DFT results

When CuPb deposited on amorphous Al2O3 is calculated with r2SCAN with HSE06 band edges (remark: a learned potential made the glass; doubtful), the hole barrier is 4.169 eV.
When the WSe2 monolayer/amorphous Ga2Ge2O7 interface is calculated with r2SCAN with hybrid band edges (remark: a learned potential made the glass; this method failed its lab check), the electron barrier is -0.627 eV and the hole barrier is 4.566 eV.